Calculated properties

formula  space group  case  functional  remark  result
In3Au4Pd2  C2/c  -  DFT-PBEsol  -  density of states within about 0.4 eV of the Fermi level 0.305 states/eV per atom
Fe3W  Pm-3m  -  DFT-PBEsol  -  net magnetic moment 0.46 μB per atom
Co2VSi3(11-20) surface  R3m  5.6 Å film  DFT (LDA)  -  density of states within about 0.2 eV of the Fermi level 0.775 states/eV per atom
NiCoRu(1 0 0) surface  C2/m  15.7 Å film  DFT (r2SCAN)  -  mean distance to the nearest neighbour 2.476 Å; distance between the film's outermost nuclei 13.80 Å; shortest distance between two atoms 2.430 Å
Hf14SrSi9  C2/m  middle pair  DFT (r2SCAN)  doubtful  interaction energy of the pair (negative for attraction) 0.051 eV
Mg2Sc3Pd4  P-3m1  (10-10) surface, 7.9 Å film  DFT-PBEsol  -  density of states within about 0.2 eV of the Fermi level 0.825 states/eV per atom
MoTa2N3  P-6m2  -  r²SCAN+rVV10+SOC  -  density of states within about 0.4 eV of the Fermi level 0.330 states/eV per atom
bismuth oxysulphide(0 0 1) surface  Pnnm  5.7 Å film  vdW-DF3-opt1  doubtful: it includes the strain energy of another functional's geometry  surface energy 1.02 J/m²